Within PW91, a (100)-oriented surface of HfTe8W (No. 89) (13.0 Å film) is found to have a workfunction of 4.76 eV.

Within PBE+D3(BJ), a sheet of HfSe4Ta (No. 10) (2 layers) is found to have a workfunction of 4.83 eV.

A (11-20)-oriented surface of C2MoSi (No. 156) (6.2 Å film) was studied in GGA-PBE, where its workfunction equals 4.53 eV.

Within GGA-PBEsol, a (100)-oriented surface of ordered NiGe0.5Si0.5 (No. 4) (9.2 Å film) is found to have a workfunction of 4.66 eV.

A (11-20)-oriented surface of ordered Ta0.5Nb0.5C (No. 166) (7.9 Å film) was studied in WC, where its workfunction equals 3.71 eV.

Within r²SCAN, the (100) surface of Hf3ZrN4 (Imm2) (4.8 Å film) is found to have a workfunction of 3.88 eV.

The (11-20) surface of AuCuSn2 (P-3m1) (6.3 Å film) was studied in RPBE, where its workfunction equals 4.02 eV.

A (110)-oriented surface of GaNi2Zn (No. 123) (6.1 Å film) was studied in GGA-PBEsol, where its workfunction equals 4.87 eV.